Within HSE06-D3(BJ)//r2SCAN+rVV10, the reaction O-InMe(dmp)* + H2O → O-In(OH)(dmp)* + CH4 (co-reactant's ligand exchange; following O-H* + InMe2(dmp) → O-InMe(dmp)* + CH4; the grafted In is bonded to two O of the surface; dmp = 3-dimethylaminopropyl) on amorphous InGaZnO4 with 6.9 OH per nm² (1.16 nm² cell) (remark: r2SCAN+rVV10 missed its lab check on barriers; one patch of a glass that a learned potential made; the barrier may be largely the molecule's release from another site) is found to have a reaction barrier with respect to the adsorbed initial state of 1.55 eV, a transition-state energy relative to the separated reactants of 0.75 eV and an E(TS) − E(adsorbed products) of 1.53 eV.